Computed values

monoclinic Zr3Co2 (C2/m, No. 12)
functional: DFT (r2SCAN)
average Bader volume of Zr: 17.0 Å^3
average Bader volume of Co: 19.3 Å^3

Rb2NaIrH6 (Fm-3m)
functional: r2SCAN shifted to the HSE06 gap + SOC
optical absorption edge at 10 μm⁻¹ (direct transitions only): 4.88 eV
direct-transition absorption coefficient α(589 nm): 0.00 per μm
theoretical maximum power conversion efficiency of a 0.5 μm thick solar cell from direct absorption: 0.1 %

triclinic C5H18N2O21Se6V3 (P1, No. 1)
functional: r2SCAN+U+rVV10
bulk modulus B: 32 GPa

ZrNi6Zn6 (Immm)
functional: DFT (r2SCAN)
interband contribution to ε_2 at 0.5 eV: 116
interband contribution to ε_2 at 0.75 eV: 58
interband contribution to ε_2 at 1 eV: 51
interband contribution to ε_2 at 1.25 eV: 39
interband contribution to ε_2 at 1.5 eV: 34
interband contribution to ε_2 at 2 eV: 17

rhombohedral sodium hexachlorotitanate (R-3, No. 148)
functional: r2SCAN+rVV10
titanium 3d occupation number per atom: 2.4
chlorine 3p occupation number per atom: 5.5
Cl 3p-band center vs. VBM (occupied states): -1.48 eV

cubic Ag4(SO4)Te (P2_13, No. 198)
functional: DFT (r2SCAN)
V_zz(Te): -13.7 ×10²¹ V/m²
asymmetry parameter η of the Te EFG tensor: 0.00
V_zz(S): -0.85 ×10²¹ V/m²
asymmetry parameter η of the S EFG tensor: 0.00
absolute value of the nuclear quadrupole coupling constant of sulfur: 1.43 MHz
highest S NQR frequency: 0.714 MHz

β-boron suboxide
functional: DFT (r2SCAN)
modulus of rigidity (G): 222 GPa
Young's modulus E: 506 GPa
negative ratio of transverse to axial strain: 0.14
calculated density: 2.63 g cm⁻³
bulk modulus B: 233 GPa
elastic anisotropy index Aᵁ: 0.07
experiment: B6O (B4C type, R-3m): density = 2.64 g/cm³ (powder); B6O (R-3m): shear modulus = 198 GPa (ceramic, 298 K, with <1% B2O3, extrapolated to zero porosity), Young's modulus = 459 GPa (ceramic, 298 K, with <1% B2O3, extrapolated to zero porosity), bulk modulus = 221 GPa (ceramic, 298 K, with <1% B2O3, extrapolated to zero porosity)

tetragonal La5Rh4Si10 (P4/mbm, No. 127)
functional: DFT (r2SCAN)
closest Rh–Si contact distance: 2.39 Å
Si–Si nearest-neighbor distance: 2.44 Å
closest La–Si contact distance: 3.04 Å

Zr2TcIr (Fm-3m)
functional: DFT (r2SCAN)
density of states at the Fermi energy including spin-orbit interaction: 0.20 per eV per atom

tetragonal Ti4CoZn3 (P4/mmm, No. 123)
functional: DFT (r2SCAN)
formation energy from the elements: -0.27 eV per atom

tetragonal MgHf2Zn2 (P4/mbm, No. 127)
functional: DFT (r2SCAN)
interband contribution to ε_2 at 3 eV: 9.9
interband contribution to ε_2 at 5 eV: 6.2

trigonal barium nickel niobate (P-3m1, No. 164)
functional: r2SCAN+U
oxygen 2p occupation number per atom: 5.1
O 2p-band center vs. VBM (occupied states): -1.95 eV

tetragonal SrRh4P2 (P4_2/mnm, No. 136)
functional: DFT (r2SCAN)
average Sr Bader charge: 1.35 e
average Rh Bader charge: -0.17 e
average P Bader charge: -0.33 e

Na3Dy2SbTe6 (C2/m)
functional: r2SCAN+rVV10
m_e* (DOS): 2.4 m_0
effective density of states for electrons at T = 300 K: 9e+19 cm^-3
energy separation to the next conduction band: 0.03 eV
hole effective mass: 0.96 m_0
m_dh*: 3.2 m_0
N_V (300 K): 1.5e+20 cm^-3

monoclinic VW (P2_1/m, No. 11)
functional: DFT (r2SCAN)
average Bader volume of V: 11.0 Å^3
average Bader volume of W: 18.1 Å^3

tetragonal Ag4Zn4In (I4/mmm, No. 139)
functional: DFT (r2SCAN)
ρλ figure of merit along the worst transport axis: 10.4 ×10⁻¹⁶ Ω m²